{"compound": "trigonal SrCaCu2As2", "space_group": "P-3m1, trigonal", "method": "r²SCAN", "bulk modulus B0 [GPa]": 67}
{"compound": "hexagonal IrAl3", "space_group": "P6_3/mmc, hexagonal", "method": "r²SCAN", "unscreened free-electron (Drude) plasma energy [eV]": 3.41, "minimum unscreened plasma energy over polarizations [eV]": 3.33, "energy of the lowest-lying plasmon [eV]": 19.68, "total solar absorptance of an opaque surface [%]": 62, "visible light transmission (VLT) through a 10 nm film [%]": 37, "bandwidth of hyperbolic dispersion [eV]": 0.00}
{"compound": "orthorhombic ordered Ba2.5Sr2.5Bi3", "space_group": "Amm2, orthorhombic", "method": "r2SCAN+rVV10", "elastic constant C44 [GPa]": 23.6, "elastic constant C55 [GPa]": 14.4, "elastic constant C66 [GPa]": 16.2}
{"compound": "Sn(NH2)2F2", "space_group": "C2/m", "method": "HSE", "calculated lowest direct bandgap [eV]": 4.81, "calculated band gap with SOC [eV]": 4.73, "calculated smallest same-k valence-to-conduction gap with SOC [eV]": 4.81}